Simulation summary

When one Ni adatom at the A step of Pt(111), the step with a square microfacet is calculated with transition-state theory on r2SCAN+rVV10 with PBEsol's prefactor (remark: this method missed its lab check on barriers; the slab's magnetism may be an artefact; the prefactor is assumed, and may be tenfold off), the push-out rate per path for descending the step at 25 °C is 33000 s⁻¹, the push-out rate per path for descending the step at 100 °C is 1.3e+06 s⁻¹, the push-out rate per path for descending the step at 250 °C is 8.7e+07 s⁻¹ and the push-out rate per path for descending the step at 400 °C is 8.9e+08 s⁻¹.